First-principles data

- rhombohedral Pt2AgB [R3m, no. 160], (11-20) face, slab thickness = 9.1 Å: HISS work function Φ 4.77 eV
- Sr5Mg, slab model of the (10-10) surface, thickness ≈ 12 Å, indexed as {11-20} in the underlying hexagonal cell, Cd substituted for the outermost Sr: r²SCAN work function Φ 2.41 eV
- monoclinic TlCuTiTe3 [P2_1/m, no. 11], (010) face, slab thickness = 5.8 Å: GGA-PBEsol work function Φ 4.75 eV
- hexagonal La3RhAg2In3 [P-62m, no. 189], (10-10) face, slab thickness = 19.5 Å: optPBE-vdW work function Φ 3.00 eV
- tetragonal Zr4TiZn [P4/mmm, no. 123], (110) face, slab thickness = 4.4 Å: LDA work function Φ 3.50 eV
- tetragonal CrBr2 [P4_2/mnm, no. 136], (001) face, slab thickness = 3.7 Å: GGA-PBEsol work function Φ 4.81 eV
- NiSe [R-3m], sheet, 3 layers: optB86b-vdW work function Φ 4.84 eV
- rhombohedral Co3PtPd [R3m, no. 160], (11-20) face, slab thickness = 9.2 Å: r²SCAN work function Φ 4.59 eV
- Zr2Ti2C3N [R-3m], (11-20) surface, 6.3 Å film: LDA (remark: doubtful) work function Φ 3.12 eV
- tetragonal SrMg3La2 [P4/mmm, no. 123], (110) face, slab thickness = 5.6 Å: GGA-PBEsol work function Φ 3.20 eV
- monoclinic NbSn2S4Se2 [C2/m, no. 12], nanosheet, 1-layer: TM work function Φ 5.50 eV
- monoclinic Ca3Ga2Ge4 [C2/m, no. 12], (010) face, slab thickness = 6.1 Å: LDA (remark: doubtful: the cells may differ in a second way, such as a distortion that only some of them made, so their differences needn't come from the stated change) work function Φ 3.89 eV
- cubic MgRhCuSn [F-43m, no. 216], (110) face, slab thickness = 8.9 Å: HSE06 work function Φ 4.06 eV
- TiTaAlN [P-6m2], (11-20) surface, 7.5 Å film: HSE12s+SOC work function Φ 3.47 eV
- tetragonal Pd4Te [P-42_1c, no. 114], (001) face, slab thickness = 11.5 Å: GGA-PBEsol work function Φ 4.75 eV
- orthorhombic TaPtSe5 [Cmcm, no. 63], nanosheet, 1-layer: N12-SX work function Φ 5.51 eV
- Fe2CoAl [F-43m], (110) surface, 4.0 Å film: HSE06 (remark: doubtful: the run may have ended in a false, metastable or unconverged electronic or spin state) work function Φ 4.67 eV
- tetragonal CaZn2Sn2 [I4/mmm, no. 139], (100) face, slab thickness = 6.7 Å: r²SCAN work function Φ 4.21 eV
- orthorhombic Sr2CaGa2Ge2 [Immm, no. 71], (010) face, slab thickness = 6.9 Å: HSE06 work function Φ 3.37 eV
- tetragonal BaSn2Ge2 [I4/mmm, no. 139], (100) face, slab thickness = 9.8 Å: HSEsol work function Φ 3.55 eV
- tetragonal RuIn3 [P4_2/mnm, no. 136], (100) face, slab thickness = 14.0 Å: r2SCAN+rVV10 work function Φ 4.11 eV
- hexagonal Mg2Ga [P-62m, no. 189], (10-10) face, slab thickness = 14.0 Å: GGA-PBEsol work function Φ 3.48 eV
- cubic BaPdGe [P2_13, no. 198], (001) face, slab thickness = 6.7 Å: r²SCAN work function Φ 3.06 eV
- tetragonal Zr4TiIn5 [P4/mmm, no. 123], (110) face, slab thickness = 8.7 Å: HSE06 work function Φ 3.93 eV
- AuCuIn, slab model of the (001) surface, thickness t ≈ 14 Å (ordered-cell indices), Sn substitution at the outermost In sites: GGA-PBEsol (remark: doubtful) work function Φ 4.46 eV
- orthorhombic LaAlGe2 [Cmcm, no. 63], (001) face, slab thickness = 4.7 Å: GGA-PBEsol work function Φ 4.04 eV
- monoclinic Ta5Ru [C2/m, no. 12], (100) face, slab thickness = 9.7 Å: SCAN+rVV10 work function Φ 4.14 eV
- SrAu4ZnIn, slab model of the (100) surface, approx. thickness 7 Å, Pt instead of the outermost Au: GAM work function Φ 3.59 eV
- monoclinic Ni2GaS3 [Cc, no. 9], (010) face, slab thickness = 10.8 Å: GGA-PBEsol work function Φ 5.45 eV
- PtPd4Cu4 [I4/mmm], (110) surface, 11.4 Å film: HSEsol work function Φ 5.02 eV
- tetragonal Sc5RuAu4 [P4/mmm, no. 123], (101) face, slab thickness = 12.9 Å: GGA-PBEsol work function Φ 3.68 eV
- trigonal VWTaC3 [P3m1, no. 156], (11-20) face, slab thickness = 7.6 Å: r²SCAN work function Φ 4.22 eV